MACE-MPA-0 (machine-learned potential) run on HgCd₃STe₂Se (Cm), neutral Hg vacancy, 32-site supercell, all Δμ = 0 relative to the elemental phases finished: formation energy = 0.96 eV
DFT (PBEsol) run on tantalum tetratelluride, (110) surface slab, thickness ≈ 9 Å, Se substituted for the outermost Te finished: calculated band gap = 0.00 eV
DFT (PBEsol) run on AgK₂As (Cmcm) finished: formation energy = -0.37 eV/atom
r2SCAN+rVV10 run on LaRhGe3 (I4mm), (100) surface, 6.6 Å film finished: work function = 4.03 eV
HSE06@PBE run on ZnCdBeSe₃(112̄0) surface (P3m1), t_film = 4.0 Å finished: calculated smallest direct gap = 3.438 eV
DFT-LDA run on SrCa3Cd4Br16, sheet (remark: doubtful: it includes the strain energy of another functional's geometry) finished: energy of mixing from CaCdBr4 and SrCdBr4 as such sheets = 0.575 meV/atom
r2SCAN meta-GGA run on Sr2CaO3 (P-3m1), H substituting for O (next to 3 Ca and 3 Sr), under -2.4% of biaxial strain in the (0001) plane ({111} on the underlying cubic axes), 1 in 12 (remark: doubtful) finished: net spin moment of the cell = 0.000 μB, largest spin moment on one atom = 0.000 μB
r2SCAN meta-GGA run on Nb₂CN(112̄0) surface (P3m1), t_film = 6.5 Å finished: density of states within about 0.2 eV of the Fermi level = 0.493 states/eV per atom
DFT (PBE) run on TaWTiC₃ (Pm), neutral Ti vacancy (site 1 of 2), 24 atoms/cell finished: mean outward shift of the defect site's first shell of neighbours = 0.020 Å, largest shift of a host atom = 0.138 Å
r2SCAN meta-GGA run on Li₄Cl₃Br(010) surface (C2/m), t_film = 7.3 Å finished: electron affinity = 1.26 eV
PET-OMat-S (machine-learned potential) run on monoclinic hafnium oxide (P2₁/c), Bi replacing Hf, site fraction 1/8 finished: substitution energy = 8.42 eV
DFT (PBEsol) run on PbBi, (110) film, about 12 Å thick ({100} on the underlying cubic axes) finished: density of states within about 0.2 eV of the Fermi level = 0.609 states/eV per atom
DFT (PBE) run on RbCsI₂(112̄0) surface (R3̄m), t_film = 5.4 Å finished: mean distance to the nearest neighbour = 3.591 Å, distance between the film's outermost nuclei = 2.631 Å, shortest distance between two atoms = 3.548 Å
DFT-LDA run on SnSSe (P3m1), Sb substituting for Se, under -1.2% of biaxial strain in the (0001) plane, 1 in 9 (remark: doubtful: it includes the strain energy of another functional's geometry) finished: substitution energy = 1.63 eV
DFT (PBEsol) run on TiHfSiGe (Pmmm) finished: density of states within about 0.4 eV of the Fermi level = 0.576 states/eV per atom
RPBE run on diamond (carbon), (111) surface plane, slab thickness 6.2 Å, H-passivated finished: calculated band gap = 2.76 eV; vs measured: C (diamond, Fd-3m): band gap 5.47 eV (undoped)
DFT-LDA run on BiSrO₂Cl (Cmcm), Se replacing Cl, with 25% selenium finished: net spin moment of the cell = 1 μB, largest spin moment on one atom = 0.290 μB
DFT (PBE) run on Os₂Hf Laves phase(101̄0) surface, t_film = 13.5 Å finished: surface energy = 2.82 J/m2
MACE-MPA-0 (machine-learned potential) run on GdAgS2 (R3m) finished: formation energy = -1.11 eV/atom
DFT (PBEsol) run on Rh₂LaB₂C (I4/mmm), Ba replacing La, site fraction 1/5 finished: lattice constant a = 3.862 Å, lattice constant c = 10.31 Å, mean distance from the doped site to its 4 nearest neighbours = 2.827 Å, change in volume per atom = 1.065 %
revPBE+D3(BJ) run on LiH₂OBr (Cmcm), Te replacing Br, with 25% tellurium (remark: doubtful) finished: net spin moment of the cell = 0.332 μB, largest spin moment on one atom = 0.271 μB
RPBE run on MoCrB₄ (Immm) finished: net magnetic moment = 0.26 μB/atom
DFT (PBEsol) run on SnSi₃(112̄0) surface (P3m1), slab thickness 8.0 Å, H-passivated finished: electron affinity = 3.24 eV
DFT (PBE) run on FeNiCo₂ (P4/mmm) finished: energy of mixing from Ni3Fe and Co3Fe in the Pm-3m structure = -9.968 meV/atom, Poisson's ratio (Hill average) = 0.297, longitudinal speed of sound in a polycrystal = 6.085 km/s, transverse speed of sound in a polycrystal = 3.271 km/s, elastic Debye temperature = 487.3 K